Calculated properties

monoclinic NbTaSc₂O₈ (P2)
functional: BEEF-vdW
median energy of the optical transitions: 6.847 eV

orthorhombic InScLuF₇ (Immm)
functional: HSE06
median energy of the optical transitions: 10.13 eV

trigonal Bi₂SrO₆ (P3̄1m), Nb at the Bi position, 16.7% Nb substitution
functional: r2SCAN
median energy of the optical transitions: 7.426 eV

MgSn2O3 (C2/m)
functional: HSE06
median energy of the optical transitions: 5.689 eV